We ran DFT-HSE06 on CaPtTeO6 (P312) (temperature: 300) and found that its HSE06 κph(300 K) along the crystallographic c axis from the Peierls–Boltzmann equation is 5.11 W/m-K.
We ran DFT-HSE06 on Cd4ZnO5 (cadmium zinc oxide) (Cmc2_1) (temperature: 300) and found that its HSE06 κph(300 K) along the crystallographic c axis from the Peierls–Boltzmann equation is 11.19 W/m-K.
We ran HSE06+D3 on ZrSeS (P3m1) (temperature: 300) and found that its HSE06 κph(300 K) along the crystallographic c axis from the Peierls–Boltzmann equation is 4.28 W/m-K.
When zinc-blende calcium telluride (temperature: 300) is calculated with DFT-HSE06, the HSE06 κph(300 K) along the crystallographic c axis from the Peierls–Boltzmann equation is 4.40 W/m-K.
We ran DFT-HSE06 on Mg2GaSbN4 (Pc) (temperature: 300) and found that its HSE06 κph(300 K) along the crystallographic c axis from the Peierls–Boltzmann equation is 55.59 W/m-K.
We ran DFT-HSE06 on Zn2Ti3O8 (zinc titanium oxide) (P4_332) (temperature: 300) and found that its HSE06 κph(300 K) along the crystallographic c axis from the Peierls–Boltzmann equation is 9.13 W/m-K.
When CuHg2InS4 (copper mercury indium sulfide) (I-42m) (temperature: 300) is calculated with DFT-HSE06, the HSE06 κph(300 K) along the crystallographic c axis from the Peierls–Boltzmann equation is 1.53 W/m-K.
When Mg2HgZnS4 (magnesium mercury zinc sulfide) (I-42m) (temperature: 300) is calculated with DFT-HSE06, the HSE06 κph(300 K) along the crystallographic c axis from the Peierls–Boltzmann equation is 3.70 W/m-K.